First-principles data

Task: estimate the DFT-r2SCAN result for SrGa₂Si₂ [I4/mmm].
Answer: E_f -0.26 eV/atom